{"compound": "Al(C2H5)2(CH3) adsorbed on Al-terminated Al3Ta(110)", "method": "optB88-vdW//rev-vdW-DF2", "remark": "the same calculation in rev-vdW-DF2 missed its lab check on binding energies", "G_ads (harmonic), 10 Pa, 200 °C [eV]": 0.24, "G_ads (harmonic), 10 Pa, 300 °C [eV]": 0.56, "G_ads (harmonic), 10 Pa, 400 °C [eV]": 0.87}
{"compound": "AlH(CH3)2 adsorbed on Al/Ni-terminated NiAl(110)", "method": "optB88-vdW//rev-vdW-DF2", "remark": "the same calculation in rev-vdW-DF2 missed its lab check on binding energies", "G_ads (harmonic), 10 Pa, 200 °C [eV]": -0.44, "G_ads (harmonic), 10 Pa, 300 °C [eV]": -0.19, "G_ads (harmonic), 10 Pa, 400 °C [eV]": 0.07}
{"compound": "MoBr₄ adsorbate on the mixed molybdenum/nitrogen termination of beta-Mo₂N(001)", "method": "r2SCAN+rVV10//rev-vdW-DF2", "remark": "the same calculation in rev-vdW-DF2 missed its lab check on binding energies; may include the slab's own magnetism", "G_ads (harmonic), 10 Pa, 200 °C [eV]": -5.17, "G_ads (harmonic), 10 Pa, 300 °C [eV]": -4.87, "G_ads (harmonic), 10 Pa, 400 °C [eV]": -4.57}
{"compound": "CF4 adsorbed on Mo(110)", "method": "rev-vdW-DF2", "remark": "this method missed its lab check on binding energies", "G_ads (harmonic), 10 Pa, 200 °C [eV]": 0.90, "G_ads (harmonic), 10 Pa, 300 °C [eV]": 1.11, "G_ads (harmonic), 10 Pa, 400 °C [eV]": 1.31}
{"compound": "Co/Si-terminated CoSi(100) with adsorbed HCN", "method": "optB88-vdW//rev-vdW-DF2", "remark": "the same calculation in rev-vdW-DF2 missed its lab check on binding energies", "G_ads (harmonic), 10 Pa, 200 °C [eV]": 0.01, "G_ads (harmonic), 10 Pa, 300 °C [eV]": 0.25, "G_ads (harmonic), 10 Pa, 400 °C [eV]": 0.50}
{"compound": "Si-terminated PtSi(011) slab (axes b < a < c) carrying adsorbed NH₃", "method": "RPBE//rev-vdW-DF2", "remark": "the same calculation in rev-vdW-DF2 missed its lab check on binding energies", "G_ads (harmonic), 10 Pa, 200 °C [eV]": 0.40, "G_ads (harmonic), 10 Pa, 300 °C [eV]": 0.62, "G_ads (harmonic), 10 Pa, 400 °C [eV]": 0.85}
{"compound": "SiH₃OC(CH₃)(CHC(CH₃)(O))/Co(0001)", "method": "optB88-vdW//rev-vdW-DF2", "remark": "the same calculation in rev-vdW-DF2 missed its lab check on binding energies; a lower, chelated state may have been missed; some starts fell apart, so it may be short-lived", "G_ads (harmonic), 10 Pa, 200 °C [eV]": 0.24, "G_ads (harmonic), 10 Pa, 300 °C [eV]": 0.50, "G_ads (harmonic), 10 Pa, 400 °C [eV]": 0.76}
{"compound": "C₂H₆ on the Mo/Si-terminated (110) surface of tetragonal MoSi₂", "method": "optB88-vdW//rev-vdW-DF2", "remark": "the same calculation in rev-vdW-DF2 missed its lab check on binding energies", "G_ads (harmonic), 10 Pa, 200 °C [eV]": 0.62, "G_ads (harmonic), 10 Pa, 300 °C [eV]": 0.83, "G_ads (harmonic), 10 Pa, 400 °C [eV]": 1.03}
{"compound": "CH₃C(CH₃)O on the Si/Ti-terminated C54 TiSi₂(131) surface (a < b < c setting)", "method": "r2SCAN+rVV10//rev-vdW-DF2", "remark": "the same calculation in rev-vdW-DF2 missed its lab check on binding energies", "G_ads (harmonic), 10 Pa, 200 °C [eV]": -0.68, "G_ads (harmonic), 10 Pa, 300 °C [eV]": -0.39, "G_ads (harmonic), 10 Pa, 400 °C [eV]": -0.10}
{"compound": "H₂(ads) on Ir(111)", "method": "r2SCAN+rVV10//rev-vdW-DF2", "remark": "the same calculation in rev-vdW-DF2 missed its lab check on binding energies", "G_ads (harmonic), 10 Pa, 200 °C [eV]": 0.59, "G_ads (harmonic), 10 Pa, 300 °C [eV]": 0.71, "G_ads (harmonic), 10 Pa, 400 °C [eV]": 0.83}
{"compound": "Al(CH₃)₂Br adsorbed on an aluminum-terminated γ-TiAl(110) slab", "method": "rev-vdW-DF2", "remark": "this method missed its lab check on binding energies", "G_ads (harmonic), 10 Pa, 200 °C [eV]": 0.04, "G_ads (harmonic), 10 Pa, 300 °C [eV]": 0.32, "G_ads (harmonic), 10 Pa, 400 °C [eV]": 0.59}
{"compound": "CH₂NH* on Si-terminated Mo₅Si₃(110)", "method": "rev-vdW-DF2", "remark": "this method missed its lab check on binding energies", "G_ads (harmonic), 10 Pa, 200 °C [eV]": -0.86, "G_ads (harmonic), 10 Pa, 300 °C [eV]": -0.58, "G_ads (harmonic), 10 Pa, 400 °C [eV]": -0.30}